According to HSE06 + transition-state theory with r²SCAN prefactors, H interstitial defect in amorphous InGaZnO4, cooling rate = 270 K/ps (number of atoms: 168, sample index: 2) (remark: a learned potential made the glass; the activation energy is too high, to judge by measurements) has an activation energy of the defect's diffusivity at charge +1, 100 to 400 °C of 1.52 eV and a log D0 (base 10, D0 in cm²/s) from the Arrhenius relation D = D0 exp(-Ea/kT), q = +1, 100 to 400 °C of -1.1.
At the DD-PBE0 + transition-state theory with r²SCAN prefactors level, H_i in a-In-Ga-Zn-O (In:Ga:Zn = 2:1:1) (number of atoms: 171, sample index: 3) (remark: a learned potential made the glass; the activation energy is too high, to judge by measurements; the highest saddle's energy is only estimated) shows an activation energy of the defect's diffusivity at charge +1, 100 to 400 °C of 1.49 eV and a log D0 (base 10, D0 in cm²/s) from the Arrhenius relation D = D0 exp(-Ea/kT), q = +1, 100 to 400 °C of 0.1.
According to DD-PBE0 + transition-state theory with r²SCAN prefactors, H_i in a-In-Ga-Zn-O (In:Ga:Zn = 5:1:3) (number of atoms: 168, sample index: 3) (remark: a learned potential made the glass; the activation energy is too high, to judge by measurements) has an activation energy of the defect's diffusivity at charge +1, 100 to 400 °C of 1.23 eV and a log D0 (base 10, D0 in cm²/s) from the Arrhenius relation D = D0 exp(-Ea/kT), q = +1, 100 to 400 °C of -2.0.
At the DD-PBE0 + transition-state theory with r²SCAN prefactors level, H_i in a-In-Ga-Zn-O (In:Ga:Zn = 1:1:4) (number of atoms: 156, sample index: 1) (remark: a learned potential made the glass; the activation energy is too high, to judge by measurements) shows an activation energy of the defect's diffusivity at charge +1, 100 to 400 °C of 1.11 eV and a log D0 (base 10, D0 in cm²/s) from the Arrhenius relation D = D0 exp(-Ea/kT), q = +1, 100 to 400 °C of -1.2.
According to HSE06 + transition-state theory with r²SCAN prefactors, interstitial H in amorphous In-Ga-Zn oxide (In:Ga:Zn = 2:3:1) (174-atom sample no. 6) (remark: a learned potential made the glass; the activation energy is too high, to judge by measurements) has an activation energy of the defect's diffusivity at charge +1, 100 to 400 °C of 1.31 eV and a log D0 (base 10, D0 in cm²/s) from the Arrhenius relation D = D0 exp(-Ea/kT), q = +1, 100 to 400 °C of -2.4.
At the r²SCAN + transition-state theory level, V_O defect in amorphous Ga2O3 (number of atoms: 180, sample index: 3) (remark: a learned potential made the glass; not checked against measurements) shows an activation energy of the defect's diffusivity at charge +2, 100 to 400 °C of 1.51 eV and a log D0 (base 10, D0 in cm²/s) from the Arrhenius relation D = D0 exp(-Ea/kT), q = +2, 100 to 400 °C of -2.2.
At the HSE06 (relaxed in HSE06) + transition-state theory with r²SCAN prefactors level, vacant O site in amorphous In–Ga oxide (In:Ga = 3:1) (sample-averaged) (remark: a learned potential made the glass; not checked against measurements) shows an activation energy of the defect's diffusivity at charge +2, 100 to 400 °C of 1.43 eV.
According to DD-PBE0 + transition-state theory with r²SCAN prefactors, oxygen vacancy in 3:1:2 amorphous In-Ga-Zn oxide (In:Ga:Zn cation ratio) (number of atoms: 168, sample index: 2) (remark: a learned potential made the glass; not checked against measurements) has an activation energy of the defect's diffusivity at charge +2, 100 to 400 °C of 1.43 eV and a log D0 (base 10, D0 in cm²/s) from the Arrhenius relation D = D0 exp(-Ea/kT), q = +2, 100 to 400 °C of -2.0.
At the DD-PBE0 + transition-state theory with r²SCAN prefactors level, oxygen vacancy in 3:1:1 amorphous In-Ga-Zn oxide (In:Ga:Zn cation ratio) (number of atoms: 168, sample index: 3) (remark: a learned potential made the glass; not checked against measurements; the highest saddle's energy is only estimated) shows an activation energy of the defect's diffusivity at charge +2, 100 to 400 °C of 1.40 eV and a log D0 (base 10, D0 in cm²/s) from the Arrhenius relation D = D0 exp(-Ea/kT), q = +2, 100 to 400 °C of -1.0.
According to HSE06 (relaxed in HSE06) + transition-state theory with r²SCAN prefactors, oxygen vacancy in 3:2:1 amorphous In-Ga-Zn oxide (In:Ga:Zn cation ratio) (number of atoms: 174, sample index: 4) (remark: a learned potential made the glass; not checked against measurements; corrected for the glass's own relaxation; a lower path may be missing) has an activation energy of the defect's diffusivity at charge +2, 100 to 400 °C of 1.60 eV and a log D0 (base 10, D0 in cm²/s) from the Arrhenius relation D = D0 exp(-Ea/kT), q = +2, 100 to 400 °C of -1.0.
At the HSE06 (relaxed in HSE06) + transition-state theory with r²SCAN prefactors level, interstitial hydrogen in amorphous gallium zinc oxide (Ga:Zn = 1:1) (number of atoms: 162, sample index: 3) (remark: a learned potential made the glass; the activation energy is too high, to judge by measurements; the highest saddle's energy is only estimated) shows an activation energy of the defect's diffusivity at charge +1, 100 to 400 °C of 1.32 eV and a log D0 (base 10, D0 in cm²/s) from the Arrhenius relation D = D0 exp(-Ea/kT), q = +1, 100 to 400 °C of -0.4.
According to DD-PBE0 + transition-state theory with r²SCAN prefactors, vacant O site in amorphous In–Ga oxide (In:Ga = 2:1) (number of atoms: 180, sample index: 6) (remark: a learned potential made the glass; not checked against measurements; corrected for the glass's own relaxation) has an activation energy of the defect's diffusivity at charge +2, 100 to 400 °C of 1.61 eV and a log D0 (base 10, D0 in cm²/s) from the Arrhenius relation D = D0 exp(-Ea/kT), q = +2, 100 to 400 °C of -1.1.